Computed values

a-InGaZnO₄ (cooling rate 3 K/ps), O atom (bonded to 2 In, 1 Ga and 1 Zn; 2.45 Å from the defect) at an O vacancy (charge +2; the missing O was bonded to 2 In and 2 Ga; nearest metals Ga at 2.0 Å, Ga at 2.3 Å, In at 2.5 Å, In at 2.5 Å and Ga at 3.0 Å) by r2SCAN (remark: not checked against measurements; a learned potential made the glass; without the cell's charged background, about 0.2 eV higher per unit of positive charge; with the core hole its sign may differ) -> O 1s binding energy shift in the initial-state approximation, relative to the O mean in the pristine film -0.13 eV, initial-state O 1s core-level shift (CLS) from the same atom's binding energy in the pristine structure -0.19 eV
In-Ga-Zn oxide (amorphous, 4:1:1 metal atomic ratio), O atom (bonded to 4 In; 2.88 Å from the defect) at interstitial H (charge -1; as H on metal; nearest metals In at 1.9 Å, In at 2.1 Å, In at 2.9 Å, In at 3.0 Å and Zn at 3.4 Å) by r2SCAN (remark: not checked against measurements; a learned potential made the glass; usually not the lowest form at this charge; without the cell's charged background, about 0.2 eV higher per unit of positive charge; with the core hole its sign may differ) -> O 1s binding energy shift in the initial-state approximation, relative to the O mean in the pristine film 0.23 eV, initial-state O 1s core-level shift (CLS) from the same atom's binding energy in the pristine structure -0.39 eV
In-Ga-Zn oxide (amorphous, 5:1:6 metal atomic ratio), O atom (bonded to 2 In and 1 Zn; 2.49 Å from the defect) at an O vacancy holding one H (charge +1; as H on metal; the missing O was bonded to 3 In; nearest metals In at 2.1 Å, In at 2.3 Å, In at 2.6 Å, In at 2.9 Å and In at 3.3 Å) by r2SCAN (remark: not checked against measurements; a learned potential made the glass; without the cell's charged background, about 0.2 eV higher per unit of positive charge; with the core hole its sign may differ) -> O 1s binding energy shift in the initial-state approximation, relative to the O mean in the pristine film -0.27 eV, initial-state O 1s core-level shift (CLS) from the same atom's binding energy in the pristine structure 0.20 eV
am-In₂O₃, O atom (neighbours In at 2.06 Å (which has 4 O), In at 2.21 Å (4 O), In at 2.24 Å (5 O); 2.84 Å from the defect) at an O vacancy (charge 0; the missing O was bonded to 3 In; nearest metals In at 1.7 Å, In at 2.0 Å, In at 2.6 Å, In at 3.8 Å and In at 3.8 Å) by r2SCAN (remark: not checked against measurements; a learned potential made the glass; it may ionize in a larger cell; with the core hole its sign may differ) -> O 1s binding energy shift in the initial-state approximation, relative to the O mean in the pristine film 0.20 eV, initial-state O 1s core-level shift (CLS) from the same atom's binding energy in the pristine structure 0.41 eV
amorphous In-Ga oxide (In:Ga = 1:2), O atom (bonded to 2 In and 1 Ga; 3.95 Å from the defect) at interstitial H (charge -1; as a hydroxyl; nearest metals Ga at 2.5 Å, In at 2.6 Å, Ga at 2.6 Å, In at 2.8 Å and Ga at 2.9 Å) by r2SCAN (remark: not checked against measurements; a learned potential made the glass; metals trap two of the electrons, and in HSE06 such forms are almost never as stable as charge +1; includes a lasting rearrangement of the glass; without the cell's charged background, about 0.2 eV higher per unit of positive charge; with the core hole its sign may differ) -> O 1s binding energy shift in the initial-state approximation, relative to the O mean in the pristine film -0.19 eV, initial-state O 1s core-level shift (CLS) from the same atom's binding energy in the pristine structure -0.14 eV
amorphous In-Ga-Zn oxide (In:Ga:Zn = 3:1:1), O atom (bonded to 3 In; 3.14 Å from the defect) at interstitial H (charge +1; as a hydroxyl; nearest metals Zn at 2.4 Å, In at 2.6 Å, Ga at 2.7 Å, In at 3.1 Å and In at 3.1 Å) by r2SCAN (remark: not checked against measurements; a learned potential made the glass; without the cell's charged background, about 0.2 eV higher per unit of positive charge; with the core hole its sign may differ) -> O 1s binding energy shift in the initial-state approximation, relative to the O mean in the pristine film -0.47 eV, initial-state O 1s core-level shift (CLS) from the same atom's binding energy in the pristine structure 0.03 eV
amorphous In-Ga-Zn oxide (In:Ga:Zn = 1:1:4), O atom (bonded to 2 In and 2 Zn; 3.60 Å from the defect) at an O vacancy (charge +2; the missing O was bonded to 1 In and 3 Zn; nearest metals Zn at 1.9 Å, Zn at 2.1 Å, In at 2.2 Å, Zn at 2.5 Å and Zn at 3.6 Å) by r2SCAN (remark: not checked against measurements; a learned potential made the glass; without the cell's charged background, about 0.2 eV higher per unit of positive charge; with the core hole its sign may differ) -> O 1s binding energy shift in the initial-state approximation, relative to the O mean in the pristine film 0.20 eV, initial-state O 1s core-level shift (CLS) from the same atom's binding energy in the pristine structure -0.04 eV
am-Ga₂O₃, O atom (bonded to 3 Ga; 2.66 Å from the defect) at an O vacancy holding one H (charge -1; as H on metal; the missing O was bonded to 4 Ga; nearest metals Ga at 1.2 Å, Ga at 1.5 Å, Ga at 3.2 Å, Ga at 3.4 Å and Ga at 3.4 Å) by r2SCAN (remark: not checked against measurements; a learned potential made the glass; metals trap two of the electrons, and in HSE06 such forms are almost never as stable as charge +1; without the cell's charged background, about 0.2 eV higher per unit of positive charge; with the core hole its sign may differ) -> O 1s binding energy shift in the initial-state approximation, relative to the O mean in the pristine film 0.00 eV, initial-state O 1s core-level shift (CLS) from the same atom's binding energy in the pristine structure 0.16 eV
amorphous In-Zn oxide (In:Zn = 5:1), O atom (bonded to 3 In and 1 Zn; 2.61 Å from the defect) at an O vacancy holding two H (charge 0; as two H on metals; the missing O was bonded to 3 In; nearest metals In at 2.0 Å, In at 2.1 Å, In at 2.3 Å, In at 2.8 Å and In at 3.3 Å) by r2SCAN (remark: not checked against measurements; a learned potential made the glass; with the core hole its sign may differ) -> O 1s binding energy shift in the initial-state approximation, relative to the O mean in the pristine film 0.17 eV, initial-state O 1s core-level shift (CLS) from the same atom's binding energy in the pristine structure 0.02 eV
amorphous In-Zn-O with In:Zn = 1:3, O atom (bonded to 4 Zn; 3.96 Å from the defect) at an O vacancy (charge 0; the missing O was bonded to 1 In and 3 Zn; nearest metals Zn at 1.6 Å, Zn at 1.8 Å, In at 1.9 Å, Zn at 3.1 Å and Zn at 3.2 Å) by r2SCAN (remark: not checked against measurements; a learned potential made the glass; it may ionize in a larger cell; with the core hole its sign may differ) -> O 1s binding energy shift in the initial-state approximation, relative to the O mean in the pristine film 0.06 eV, initial-state O 1s core-level shift (CLS) from the same atom's binding energy in the pristine structure -0.07 eV
In-Ga-Zn oxide (amorphous, 2:1:1 metal atomic ratio), O atom (bonded to 2 In and 1 Zn; to 3 In and 1 Zn without the defect; 2.18 Å from the defect) at interstitial H (charge +1; as a hydroxyl; nearest metals Zn at 2.5 Å, In at 2.7 Å, In at 2.8 Å, In at 3.2 Å and In at 3.2 Å) by r2SCAN (remark: not checked against measurements; a learned potential made the glass; without the cell's charged background, about 0.2 eV higher per unit of positive charge; with the core hole its sign may differ) -> O 1s binding energy shift in the initial-state approximation, relative to the O mean in the pristine film -0.55 eV, initial-state O 1s core-level shift (CLS) from the same atom's binding energy in the pristine structure -0.09 eV
amorphous In-Ga oxide (In:Ga = 3:1), O atom (bonded to 2 In and 1 Ga; 3.73 Å from the defect) at interstitial H (charge -1; as H on metal; nearest metals In at 1.8 Å, In at 1.9 Å, Ga at 2.8 Å, Ga at 3.0 Å and Ga at 3.7 Å) by r2SCAN (remark: not checked against measurements; a learned potential made the glass; usually not the lowest form at this charge; without the cell's charged background, about 0.2 eV higher per unit of positive charge; with the core hole its sign may differ) -> O 1s binding energy shift in the initial-state approximation, relative to the O mean in the pristine film 0.42 eV, initial-state O 1s core-level shift (CLS) from the same atom's binding energy in the pristine structure -0.04 eV
In-Ga-Zn oxide (amorphous, 1:1:2 metal atomic ratio), O atom (bonded to 3 In; 3.28 Å from the defect) at an O vacancy holding two H (charge +2; as one H on metal and a hydroxyl; the missing O was bonded to 3 In and 1 Zn; nearest metals Zn at 1.9 Å, In at 2.0 Å, In at 2.3 Å, In at 2.9 Å and Zn at 3.7 Å) by r2SCAN (remark: not checked against measurements; a learned potential made the glass; without the cell's charged background, about 0.2 eV higher per unit of positive charge; with the core hole its sign may differ) -> O 1s binding energy shift in the initial-state approximation, relative to the O mean in the pristine film -0.07 eV, initial-state O 1s core-level shift (CLS) from the same atom's binding energy in the pristine structure 0.21 eV
amorphous In-Zn-O with In:Zn = 1:1, O atom (bonded to 4 In; 2.81 Å from the defect) at interstitial H (charge +1; as a hydroxyl; nearest metals In at 2.6 Å, Zn at 2.6 Å, In at 2.7 Å, In at 2.9 Å and In at 3.0 Å) by r2SCAN (remark: not checked against measurements; a learned potential made the glass; includes a lasting rearrangement of the glass; without the cell's charged background, about 0.2 eV higher per unit of positive charge; with the core hole its sign may differ) -> O 1s binding energy shift in the initial-state approximation, relative to the O mean in the pristine film -0.31 eV, initial-state O 1s core-level shift (CLS) from the same atom's binding energy in the pristine structure -0.06 eV